Relaxed structures from a DFT study of interstitial B at the 1/2⟨110⟩ edge dislocation in Ni (Fm-3m)

They can include metastable forms and reference structures, such as a clean host or a free molecule. Learned potentials proposed many of the starting structures, and made any amorphous part.

The defect in the dipole's cell (BNi744, net moment 476.3 μB), relaxed in RPBE with the first 498 atoms held:
745
Lattice="39.1815 0 0 0.065 24.6281 2.177 0 0 8.7077" pbc="T T T"
Ni 5.108 1.244 0.644
Ni 7.734 1.296 0.631
Ni 10.379 1.299 0.629
Ni 13.014 1.258 0.639
Ni 28.683 6.847 0.636
Ni 23.668 6.92 0.636
Ni 26.174 6.865 0.636
Ni 31.193 6.863 0.636
Ni 33.701 6.915 0.635
Ni 21.172 7.009 0.636
Ni 36.202 7.001 0.634
Ni 18.698 7.128 0.649
Ni 38.684 7.111 0.64
Ni 33.866 0.796 0.716
Ni 36.464 0.9 0.699
Ni 18.248 1.038 0.679
Ni 39.068 1.021 0.682
Ni 2.495 1.144 0.663
Ni 15.633 1.165 0.658
Ni 1.95 7.242 0.672
Ni 16.267 7.271 0.694
Ni 4.35 7.377 0.751
Ni 13.881 7.39 0.792
Ni 6.726 7.414 0.866
Ni 9.112 7.386 0.933
Ni 11.504 7.396 0.901
Ni 17.029 3.124 1.344
Ni 3.725 3.226 1.322
Ni 14.4 3.247 1.309
Ni 6.372 3.305 1.284
Ni 9.052 3.316 1.261
Ni 11.738 3.307 1.273
Ni 32.53 2.794 1.404
Ni 35.106 2.874 1.392
Ni 19.637 2.994 1.37
Ni 37.691 2.981 1.375
Ni 1.107 3.103 1.352
Ni 29.931 8.911 1.356
Ni 32.411 8.943 1.363
Ni 22.498 9.021 1.375
Ni 34.887 9.013 1.372
Ni 20.04 9.131 1.393
Ni 37.35 9.117 1.386
Ni 0.614 9.246 1.412
Ni 17.6 9.268 1.424
Ni 3.046 9.382 1.454
Ni 15.171 9.404 1.471
Ni 5.475 9.473 1.51
Ni 12.743 9.474 1.529
Ni 37.196 15.342 1.452
Ni 0.458 15.472 1.48
Ni 2.919 15.581 1.495
Ni 15.308 15.595 1.495
Ni 5.393 15.655 1.505
Ni 7.874 15.692 1.512
Ni 10.355 15.694 1.513
Ni 12.835 15.663 1.506
Ni 7.901 9.487 1.557
Ni 10.321 9.48 1.565
Ni 7.706 5.32 1.839
Ni 10.4 5.315 1.826
Ni 4.979 5.29 1.928
Ni 13.115 5.297 1.888
Ni 18.449 5.08 2.047
Ni 2.304 5.186 2.016
Ni 15.824 5.208 1.991
Ni 26.131 4.813 2.101
Ni 28.675 4.793 2.104
Ni 31.219 4.811 2.102
Ni 23.583 4.872 2.093
Ni 33.765 4.868 2.095
Ni 21.026 4.964 2.076
Ni 36.318 4.956 2.081
Ni 38.884 5.065 2.058
Ni 33.618 11.035 2.101
Ni 36.073 11.129 2.122
Ni 38.519 11.255 2.146
Ni 6.521 23.87 2.143
Ni 9.123 23.899 2.14
Ni 11.729 23.88 2.143
Ni 18.88 11.273 2.152
Ni 1.777 11.389 2.175
Ni 16.441 11.41 2.183
Ni 4.22 11.498 2.208
Ni 13.998 11.509 2.219
Ni 6.668 11.551 2.242
Ni 38.304 17.478 2.225
Ni 1.602 17.592 2.234
Ni 4.101 17.68 2.233
Ni 6.608 17.737 2.232
Ni 11.627 17.743 2.233
Ni 14.134 17.693 2.233
Ni 9.118 17.758 2.233
Ni 35.293 23.446 2.207
Ni 37.903 23.568 2.189
Ni 1.325 23.69 2.171
Ni 16.931 23.709 2.169
Ni 3.924 23.797 2.155
Ni 14.329 23.814 2.152
Ni 9.111 11.559 2.261
Ni 11.552 11.55 2.251
Ni 1.19 1.083 2.85
Ni 16.941 1.103 2.846
Ni 3.801 1.199 2.83
Ni 14.324 1.217 2.825
Ni 6.419 1.277 2.813
Ni 9.055 1.302 2.806
Ni 11.7 1.285 2.81
Ni 29.938 6.85 2.813
Ni 24.92 6.888 2.813
Ni 27.428 6.852 2.813
Ni 32.447 6.885 2.813
Ni 22.418 6.961 2.812
Ni 34.953 6.954 2.812
Ni 19.931 7.065 2.817
Ni 37.446 7.053 2.812
Ni 0.732 7.174 2.829
Ni 17.476 7.196 2.843
Ni 34.812 13.142 2.85
Ni 35.164 0.845 2.885
Ni 37.765 0.959 2.868
Ni 3.156 7.313 2.882
Ni 15.07 7.342 2.914
Ni 37.253 13.266 2.881
Ni 0.512 13.399 2.909
Ni 2.961 13.516 2.931
Ni 15.26 13.531 2.935
Ni 5.305 19.762 2.947
Ni 7.85 19.805 2.942
Ni 10.393 19.809 2.942
Ni 12.938 19.773 2.947
Ni 5.539 7.412 2.986
Ni 12.693 7.405 3.028
Ni 5.42 13.593 2.951
Ni 7.882 13.627 2.967
Ni 10.342 13.628 2.97
Ni 12.802 13.6 2.956
Ni 36.792 19.465 3.01
Ni 0.195 19.583 2.977
Ni 2.755 19.685 2.958
Ni 15.489 19.701 2.958
Ni 7.917 7.398 3.088
Ni 10.31 7.385 3.107
Ni 7.709 3.316 3.446
Ni 10.396 3.313 3.439
Ni 38.988 3.041 3.541
Ni 18.335 3.058 3.535
Ni 2.413 3.166 3.515
Ni 15.718 3.189 3.505
Ni 5.044 3.275 3.48
Ni 13.074 3.287 3.467
Ni 28.69 8.908 3.532
Ni 31.171 8.923 3.536
Ni 33.65 8.973 3.544
Ni 31.243 2.767 3.585
Ni 33.817 2.83 3.576
Ni 20.934 2.935 3.558
Ni 36.397 2.925 3.561
Ni 21.267 9.072 3.56
Ni 36.121 9.061 3.555
Ni 18.818 9.197 3.583
Ni 38.576 9.179 3.574
Ni 1.832 9.315 3.608
Ni 16.385 9.34 3.623
Ni 35.98 15.273 3.609
Ni 38.416 15.409 3.645
Ni 3.975 21.765 3.647
Ni 6.55 21.832 3.638
Ni 11.697 21.841 3.638
Ni 14.274 21.78 3.647
Ni 9.123 21.859 3.636
Ni 4.26 9.437 3.658
Ni 13.957 9.45 3.677
Ni 6.689 9.487 3.714
Ni 9.111 9.482 3.743
Ni 11.531 9.481 3.729
Ni 1.686 15.53 3.666
Ni 4.155 15.623 3.677
Ni 14.072 15.634 3.678
Ni 6.633 15.678 3.686
Ni 9.115 15.697 3.69
Ni 11.595 15.683 3.687
Ni 37.983 21.548 3.684
Ni 1.394 21.666 3.663
Ni 9.055 5.318 4.001
Ni 11.751 5.312 4.023
Ni 6.346 5.315 4.052
Ni 14.48 5.262 4.12
Ni 19.742 5.019 4.241
Ni 37.598 5.008 4.248
Ni 0.997 5.125 4.218
Ni 17.145 5.144 4.201
Ni 3.63 5.245 4.156
Ni 24.858 4.838 4.275
Ni 27.404 4.798 4.28
Ni 29.947 4.797 4.28
Ni 32.491 4.835 4.277
Ni 22.306 4.915 4.263
Ni 35.04 4.909 4.266
Ni 34.847 11.077 4.288
Ni 37.297 11.19 4.31
Ni 0.557 11.322 4.337
Ni 17.661 11.343 4.344
Ni 2.625 23.747 4.339
Ni 5.222 23.839 4.325
Ni 15.63 23.765 4.337
Ni 7.821 23.89 4.318
Ni 10.426 23.895 4.318
Ni 13.029 23.852 4.323
Ni 2.998 11.449 4.368
Ni 5.444 11.532 4.402
Ni 12.774 11.536 4.413
Ni 15.22 11.467 4.377
Ni 7.89 11.559 4.431
Ni 10.331 11.557 4.436
Ni 37.078 17.414 4.389
Ni 0.359 17.538 4.409
Ni 2.849 17.64 4.411
Ni 5.354 17.713 4.409
Ni 12.881 17.723 4.41
Ni 15.385 17.654 4.41
Ni 7.863 17.752 4.409
Ni 10.373 17.755 4.41
Ni 36.598 23.506 4.375
Ni 39.206 23.63 4.357
Ni 18.248 1.038 5.032
Ni 39.068 1.021 5.036
Ni 2.495 1.144 5.017
Ni 5.109 1.244 4.998
Ni 15.633 1.165 5.012
Ni 7.734 1.296 4.985
Ni 10.379 1.299 4.983
Ni 13.014 1.258 4.993
Ni 28.683 6.847 4.99
Ni 23.668 6.92 4.989
Ni 26.174 6.865 4.99
Ni 31.193 6.863 4.99
Ni 33.701 6.915 4.989
Ni 21.172 7.009 4.99
Ni 36.202 7.001 4.988
Ni 18.698 7.128 5.003
Ni 38.684 7.111 4.994
Ni 1.95 7.242 5.026
Ni 16.267 7.271 5.048
Ni 36.033 13.2 5.043
Ni 33.866 0.796 5.069
Ni 36.464 0.9 5.053
Ni 4.35 7.376 5.105
Ni 13.881 7.39 5.146
Ni 38.473 13.333 5.073
Ni 1.735 13.461 5.097
Ni 16.486 13.479 5.1
Ni 4.189 13.56 5.118
Ni 6.651 13.615 5.137
Ni 9.112 13.63 5.148
Ni 11.572 13.618 5.142
Ni 14.032 13.571 5.123
Ni 1.477 19.636 5.143
Ni 4.031 19.727 5.128
Ni 14.212 19.741 5.128
Ni 6.578 19.788 5.12
Ni 9.122 19.812 5.119
Ni 11.665 19.796 5.121
Ni 6.726 7.414 5.22
Ni 38.089 19.525 5.168
Ni 9.112 7.386 5.287
Ni 11.504 7.395 5.255
Ni 6.372 3.305 5.638
Ni 9.051 3.316 5.615
Ni 11.738 3.307 5.626
Ni 35.106 2.874 5.746
Ni 19.637 2.994 5.724
Ni 37.691 2.981 5.728
Ni 1.107 3.103 5.706
Ni 17.029 3.124 5.698
Ni 3.725 3.226 5.675
Ni 14.4 3.247 5.663
Ni 29.931 8.911 5.71
Ni 32.411 8.943 5.716
Ni 22.498 9.021 5.729
Ni 34.887 9.013 5.726
Ni 20.04 9.131 5.746
Ni 37.35 9.117 5.739
Ni 32.53 2.794 5.758
Ni 0.614 9.246 5.765
Ni 17.6 9.268 5.778
Ni 3.046 9.382 5.808
Ni 15.171 9.404 5.825
Ni 37.196 15.342 5.806
Ni 0.458 15.472 5.834
Ni 2.919 15.581 5.849
Ni 15.308 15.595 5.849
Ni 0.1 21.609 5.85
Ni 2.686 21.719 5.832
Ni 15.564 21.736 5.831
Ni 5.263 21.803 5.819
Ni 12.985 21.815 5.818
Ni 7.837 21.851 5.813
Ni 10.41 21.855 5.814
Ni 5.475 9.473 5.864
Ni 7.901 9.487 5.911
Ni 10.321 9.48 5.919
Ni 12.743 9.474 5.883
Ni 5.393 15.655 5.858
Ni 7.874 15.692 5.866
Ni 10.355 15.694 5.867
Ni 12.835 15.663 5.86
Ni 36.681 21.485 5.874
Ni 7.706 5.32 6.193
Ni 10.4 5.315 6.18
Ni 13.115 5.297 6.241
Ni 15.824 5.208 6.345
Ni 4.98 5.29 6.282
Ni 23.583 4.872 6.447
Ni 33.765 4.868 6.449
Ni 21.026 4.964 6.43
Ni 36.318 4.956 6.435
Ni 18.449 5.08 6.401
Ni 38.884 5.065 6.412
Ni 2.304 5.186 6.37
Ni 26.131 4.813 6.455
Ni 28.675 4.793 6.458
Ni 31.219 4.811 6.456
Ni 33.618 11.035 6.455
Ni 36.073 11.129 6.476
Ni 18.88 11.273 6.506
Ni 38.519 11.255 6.5
Ni 1.777 11.389 6.529
Ni 16.441 11.41 6.537
Ni 37.903 23.568 6.542
Ni 1.325 23.69 6.525
Ni 16.931 23.709 6.523
Ni 3.924 23.797 6.508
Ni 14.329 23.814 6.506
Ni 6.521 23.87 6.497
Ni 9.123 23.899 6.494
Ni 11.729 23.88 6.496
Ni 4.22 11.498 6.562
Ni 13.998 11.509 6.572
Ni 6.668 11.551 6.596
Ni 9.111 11.559 6.614
Ni 11.552 11.55 6.605
Ni 38.304 17.478 6.579
Ni 1.602 17.592 6.588
Ni 4.101 17.68 6.587
Ni 6.608 17.737 6.586
Ni 11.627 17.743 6.587
Ni 14.134 17.693 6.587
Ni 9.118 17.758 6.587
Ni 35.293 23.446 6.561
Ni 35.164 0.845 7.239
Ni 37.765 0.959 7.222
Ni 1.19 1.083 7.204
Ni 16.941 1.103 7.2
Ni 3.801 1.199 7.184
Ni 14.324 1.217 7.179
Ni 6.419 1.277 7.167
Ni 9.056 1.302 7.16
Ni 11.699 1.285 7.164
Ni 29.938 6.85 7.167
Ni 24.92 6.888 7.167
Ni 27.428 6.852 7.167
Ni 32.447 6.885 7.167
Ni 22.418 6.961 7.166
Ni 34.953 6.954 7.166
Ni 19.931 7.065 7.171
Ni 37.446 7.053 7.167
Ni 0.732 7.174 7.183
Ni 17.476 7.196 7.197
Ni 3.156 7.313 7.236
Ni 34.812 13.142 7.204
Ni 37.253 13.266 7.235
Ni 15.07 7.342 7.268
Ni 5.539 7.412 7.34
Ni 0.512 13.399 7.263
Ni 2.961 13.516 7.285
Ni 15.26 13.531 7.289
Ni 5.42 13.593 7.305
Ni 7.882 13.627 7.321
Ni 10.342 13.628 7.324
Ni 12.802 13.6 7.31
Ni 0.195 19.583 7.331
Ni 2.755 19.685 7.312
Ni 15.489 19.701 7.312
Ni 5.305 19.762 7.3
Ni 7.85 19.805 7.296
Ni 10.393 19.809 7.296
Ni 12.938 19.773 7.301
Ni 7.917 7.398 7.442
Ni 12.694 7.405 7.382
Ni 36.792 19.465 7.364
Ni 10.31 7.385 7.461
Ni 5.044 3.275 7.834
Ni 7.709 3.316 7.8
Ni 10.396 3.314 7.793
Ni 13.074 3.287 7.821
Ni 31.243 2.767 7.939
Ni 33.817 2.83 7.93
Ni 20.934 2.935 7.912
Ni 36.397 2.925 7.915
Ni 38.988 3.041 7.895
Ni 18.335 3.058 7.889
Ni 2.413 3.167 7.869
Ni 15.718 3.19 7.859
Ni 28.69 8.908 7.886
Ni 31.171 8.923 7.89
Ni 33.65 8.973 7.898
Ni 21.267 9.072 7.914
Ni 36.121 9.061 7.909
Ni 18.818 9.197 7.937
Ni 38.576 9.179 7.928
Ni 1.832 9.315 7.962
Ni 16.385 9.34 7.977
Ni 4.26 9.437 8.012
Ni 13.957 9.45 8.031
Ni 35.98 15.273 7.963
Ni 38.416 15.409 7.999
Ni 1.686 15.53 8.02
Ni 4.155 15.623 8.031
Ni 14.072 15.634 8.032
Ni 6.633 15.678 8.04
Ni 9.115 15.697 8.045
Ni 11.595 15.683 8.042
Ni 37.984 21.548 8.038
Ni 1.394 21.666 8.017
Ni 3.975 21.765 8.001
Ni 6.55 21.832 7.992
Ni 11.697 21.841 7.992
Ni 14.274 21.78 8.001
Ni 9.123 21.859 7.99
Ni 6.689 9.487 8.068
Ni 9.111 9.482 8.098
Ni 11.531 9.481 8.083
Ni 6.346 5.315 8.406
Ni 9.054 5.318 8.355
Ni 11.751 5.312 8.377
Ni 3.63 5.245 8.51
Ni 14.48 5.262 8.474
Ni 24.858 4.838 8.629
Ni 27.404 4.798 8.634
Ni 29.947 4.797 8.635
Ni 32.491 4.835 8.631
Ni 22.306 4.915 8.617
Ni 35.04 4.909 8.62
Ni 19.742 5.019 8.595
Ni 37.598 5.008 8.602
Ni 0.997 5.125 8.572
Ni 17.145 5.144 8.556
Ni 34.847 11.077 8.642
Ni 37.297 11.19 8.664
Ni 0.557 11.322 8.691
Ni 17.661 11.343 8.698
Ni 2.998 11.449 8.722
Ni 15.22 11.467 8.731
Ni 37.078 17.414 8.743
Ni 36.598 23.506 8.729
Ni 39.206 23.63 8.711
Ni 2.625 23.747 8.694
Ni 5.222 23.839 8.679
Ni 15.63 23.765 8.691
Ni 7.821 23.89 8.672
Ni 10.426 23.895 8.672
Ni 13.029 23.852 8.677
Ni 5.444 11.532 8.757
Ni 12.774 11.536 8.767
Ni 7.89 11.559 8.785
Ni 10.331 11.557 8.79
Ni 0.359 17.538 8.763
Ni 2.85 17.64 8.765
Ni 5.354 17.713 8.763
Ni 12.881 17.723 8.764
Ni 15.385 17.654 8.764
Ni 7.863 17.752 8.763
Ni 10.373 17.755 8.764
Ni 36.033 13.2 9.397
Ni 38.473 13.333 9.427
Ni 1.735 13.461 9.452
Ni 16.486 13.479 9.454
Ni 4.189 13.56 9.472
Ni 6.651 13.615 9.491
Ni 9.112 13.63 9.502
Ni 11.572 13.618 9.496
Ni 14.032 13.571 9.477
Ni 38.089 19.525 9.522
Ni 1.477 19.636 9.497
Ni 4.031 19.727 9.482
Ni 14.212 19.741 9.482
Ni 6.578 19.788 9.475
Ni 9.121 19.812 9.473
Ni 11.665 19.796 9.475
Ni 36.681 21.485 10.228
Ni 0.1 21.609 10.204
Ni 2.686 21.719 10.186
Ni 15.564 21.736 10.185
Ni 5.263 21.803 10.173
Ni 12.985 21.815 10.173
Ni 7.837 21.851 10.168
Ni 10.41 21.855 10.168
Ni 26.064 0.705 0.706
Ni 28.655 0.685 0.709
Ni 31.277 0.741 0.725
Ni 23.472 0.791 0.693
Ni 20.855 0.92 0.692
Ni 27.38 2.743 1.401
Ni 29.949 2.746 1.405
Ni 24.811 2.79 1.395
Ni 22.233 2.879 1.384
Ni 24.969 8.942 1.367
Ni 27.449 8.906 1.359
Ni 25.067 15.089 1.373
Ni 32.34 15.118 1.367
Ni 22.648 15.233 1.415
Ni 34.766 15.21 1.414
Ni 20.215 15.363 1.454
Ni 17.77 15.489 1.479
Ni 28.739 17.183 1.994
Ni 31.098 17.166 2.035
Ni 23.772 11.036 2.109
Ni 26.233 10.975 2.092
Ni 28.696 10.963 2.081
Ni 31.157 10.981 2.088
Ni 21.322 11.144 2.127
Ni 26.369 17.052 2.057
Ni 23.973 17.246 2.127
Ni 33.465 17.218 2.127
Ni 35.861 17.345 2.195
Ni 21.56 17.371 2.19
Ni 19.108 17.496 2.22
Ni 16.629 17.605 2.23
Ni 24.79 23.312 2.184
Ni 27.386 23.251 2.192
Ni 30.097 23.334 2.238
Ni 32.698 23.365 2.225
Ni 22.131 23.478 2.193
Ni 19.527 23.595 2.182
Ni 27.48 13.02 2.804
Ni 29.92 13.031 2.802
Ni 25.032 13.051 2.831
Ni 32.366 13.061 2.824
Ni 24.766 0.75 2.877
Ni 27.364 0.695 2.887
Ni 29.96 0.7 2.889
Ni 32.57 0.763 2.898
Ni 22.166 0.851 2.867
Ni 19.553 0.978 2.862
Ni 22.589 13.157 2.856
Ni 20.15 13.285 2.885
Ni 17.71 13.417 2.912
Ni 25.962 19.221 3.042
Ni 20.584 19.489 2.987
Ni 18.026 19.601 2.968
Ni 23.198 19.375 3.054
Ni 34.185 19.35 3.067
Ni 31.512 19.282 3.165
Ni 28.835 19.274 3.264
Ni 26.208 8.919 3.54
Ni 23.731 8.976 3.548
Ni 26.282 15.064 3.546
Ni 28.7 15.1 3.503
Ni 31.124 15.099 3.524
Ni 28.667 2.74 3.58
Ni 23.522 2.832 3.567
Ni 26.097 2.762 3.576
Ni 23.859 15.164 3.568
Ni 33.551 15.155 3.569
Ni 21.431 15.293 3.612
Ni 18.994 15.426 3.644
Ni 16.54 15.545 3.664
Ni 27.36 21.224 3.715
Ni 24.714 21.292 3.698
Ni 32.774 21.331 3.745
Ni 35.385 21.428 3.712
Ni 22.026 21.451 3.691
Ni 19.428 21.575 3.676
Ni 16.848 21.687 3.662
Ni 30.138 21.29 3.775
Ni 27.522 17.199 4.167
Ni 29.906 17.175 4.178
Ni 25.002 11 4.279
Ni 27.464 10.966 4.264
Ni 29.925 10.971 4.261
Ni 32.388 11.003 4.272
Ni 22.546 11.087 4.294
Ni 20.1 11.206 4.315
Ni 25.149 17.162 4.254
Ni 32.276 17.179 4.257
Ni 22.766 17.294 4.333
Ni 34.656 17.277 4.344
Ni 20.337 17.432 4.381
Ni 17.871 17.552 4.401
Ni 26.093 23.295 4.381
Ni 28.721 23.269 4.376
Ni 31.388 23.331 4.408
Ni 23.468 23.39 4.356
Ni 33.997 23.401 4.396
Ni 20.835 23.529 4.364
Ni 18.227 23.653 4.354
Ni 20.861 0.912 5.041
Ni 26.255 13.032 5.001
Ni 28.696 13.034 4.978
Ni 31.141 13.043 4.989
Ni 23.81 13.102 5.02
Ni 33.589 13.096 5.015
Ni 21.368 13.216 5.047
Ni 26.064 0.715 5.06
Ni 28.667 0.7 5.069
Ni 31.266 0.728 5.07
Ni 23.463 0.801 5.052
Ni 18.93 13.351 5.076
Ni 19.305 19.543 5.148
Ni 16.755 19.653 5.138
Ni 21.885 19.42 5.164
Ni 35.499 19.404 5.208
Ni 24.656 19.3 5.291
Ni 32.849 19.307 5.289
Ni 27.369 19.275 5.399
Ni 30.154 19.271 5.379
Ni 22.23 2.882 5.739
Ni 24.969 8.943 5.722
Ni 27.449 8.908 5.713
Ni 25.068 15.121 5.733
Ni 27.488 15.111 5.692
Ni 29.908 15.101 5.687
Ni 32.334 15.12 5.723
Ni 27.381 2.745 5.757
Ni 24.811 2.791 5.75
Ni 29.954 2.751 5.759
Ni 22.64 15.22 5.768
Ni 34.763 15.21 5.768
Ni 20.211 15.359 5.806
Ni 17.768 15.487 5.832
Ni 23.363 21.366 5.844
Ni 18.14 21.63 5.844
Ni 26.045 21.285 5.925
Ni 28.751 21.262 5.91
Ni 31.448 21.298 5.934
Ni 34.079 21.372 5.903
Ni 20.734 21.507 5.856
Ni 28.696 17.201 6.328
Ni 26.233 10.98 6.449
Ni 28.694 10.969 6.436
Ni 31.156 10.983 6.442
Ni 26.314 17.208 6.373
Ni 31.08 17.173 6.386
Ni 23.773 11.038 6.463
Ni 21.321 11.141 6.481
Ni 23.943 17.216 6.47
Ni 33.457 17.219 6.481
Ni 35.858 17.345 6.549
Ni 21.545 17.364 6.534
Ni 24.768 23.349 6.543
Ni 22.153 23.455 6.536
Ni 19.534 23.589 6.534
Ni 19.101 17.492 6.569
Ni 16.627 17.604 6.582
Ni 27.42 23.291 6.565
Ni 30.054 23.297 6.569
Ni 32.688 23.357 6.577
Ni 24.768 0.744 7.233
Ni 27.358 0.691 7.24
Ni 32.57 0.763 7.248
Ni 22.16 0.859 7.225
Ni 19.553 0.978 7.214
Ni 27.478 13.04 7.161
Ni 29.919 13.038 7.157
Ni 22.583 13.146 7.209
Ni 25.031 13.064 7.185
Ni 32.366 13.064 7.178
Ni 20.148 13.283 7.239
Ni 29.973 0.717 7.251
Ni 17.709 13.416 7.266
Ni 23.142 19.352 7.315
Ni 20.572 19.482 7.327
Ni 18.024 19.6 7.317
Ni 34.187 19.35 7.417
Ni 28.838 19.285 7.531
Ni 31.514 19.285 7.507
Ni 26.037 19.309 7.642
Ni 28.665 2.74 7.934
Ni 23.523 2.831 7.921
Ni 26.096 2.759 7.931
Ni 26.208 8.92 7.894
Ni 23.731 8.976 7.901
Ni 23.841 15.147 7.926
Ni 26.278 15.115 7.881
Ni 28.697 15.119 7.859
Ni 31.12 15.109 7.878
Ni 33.549 15.158 7.923
Ni 21.424 15.292 7.965
Ni 18.99 15.425 7.998
Ni 16.539 15.544 8.019
Ni 24.634 21.335 8.025
Ni 22.034 21.441 8.039
Ni 19.431 21.572 8.027
Ni 16.848 21.687 8.014
Ni 27.47 21.295 8.097
Ni 30.12 21.288 8.115
Ni 32.772 21.33 8.094
Ni 35.385 21.428 8.065
Ni 27.49 17.242 8.529
Ni 29.884 17.196 8.526
Ni 25.001 11 8.631
Ni 27.465 10.967 8.615
Ni 29.928 10.968 8.613
Ni 32.389 11.002 8.625
Ni 22.544 11.083 8.648
Ni 25.103 17.16 8.602
Ni 32.266 17.186 8.61
Ni 20.1 11.207 8.67
Ni 22.733 17.303 8.686
Ni 34.653 17.279 8.697
Ni 20.319 17.432 8.737
Ni 26.085 23.281 8.721
Ni 23.45 23.407 8.725
Ni 33.995 23.401 8.747
Ni 20.837 23.527 8.712
Ni 18.229 23.652 8.705
Ni 17.864 17.551 8.756
Ni 28.756 23.306 8.758
Ni 31.383 23.33 8.753
Ni 26.257 13.032 9.343
Ni 28.705 13.021 9.326
Ni 31.146 13.04 9.341
Ni 23.806 13.093 9.374
Ni 33.591 13.095 9.368
Ni 21.37 13.22 9.402
Ni 18.931 13.352 9.43
Ni 21.782 19.423 9.523
Ni 24.23 19.353 9.498
Ni 19.274 19.546 9.502
Ni 16.747 19.653 9.491
B 25.999 18.649 9.645
Ni 32.876 19.309 9.638
Ni 35.504 19.404 9.561
Ni 30.25 19.279 9.722
Ni 27.764 19.339 9.765
Ni 27.509 15.066 10.03
Ni 29.919 15.095 10.036
Ni 26.005 21.157 10.167
Ni 20.713 21.519 10.214
Ni 18.133 21.633 10.199
Ni 28.857 21.341 10.333
Ni 31.473 21.314 10.289
Ni 23.304 21.417 10.25
Ni 34.085 21.375 10.257
